| Formula | Symmetry | Theory | Surface energy [J m-2] |
|---|---|---|---|
| LaPd2Au(2 0 1) surface | P4/mmm | r2SCAN | 0.97 |